{"formula": "PbZnS2O8", "sg": "P-3", "xc": "HSE", "electron band mass [m_e]": 0.82}
{"formula": "Na2LiCoH6", "sg": "Fm-3m", "xc": "GGA-PBEsol", "electron band mass [m_e]": 0.86}